1. BaMo2As2 in No. 139: GGA-PBE near-Fermi-level density of states (DOS, window half-width ≈ 0.2 eV) 0.665 states/eV per atom
2. Ti3SiO8 in No. 148: GGA-PBE average volume per atom 9.2 Å^3/atom
3. defect chalcopyrite ZnGa2S4 in I-4, +2% biaxial strain in the (001) plane, other dimensions held: r²SCAN hole effective mass m_h* harmonically averaged over directions 0.512 m0, strain energy E_s 4.957 meV per atom, half-trace of the in-plane stress tensor (compression negative) 2.010 GPa
4. Sn3C in P3m1: vdW-DF enthalpy of formation 0.57 eV per atom
5. Mo3S4Se2, sheet, +0.5% biaxial strain in its plane: LDA (remark: doubtful) electron affinity (EA) 4.51 eV
6. BaSrZrTiO6 in No. 25, +4.5% biaxial strain in the (001) plane: rigid-ion Morse (force field) (remark: doubtful) strain energy E_s 52.72 meV per atom, half-trace of the in-plane stress tensor (compression negative) 12.46 GPa
7. PbSrHfSnO6 in Pmmm, on the lattice of BaSrHfSnO6: r²SCAN+rVV10 (remark: doubtful) hole effective mass m_h* harmonically averaged over directions 0.637 m0
8. MgZn3S2Se2 in P3m1: PBE0@PBE calculated minimum direct energy gap 3.394 eV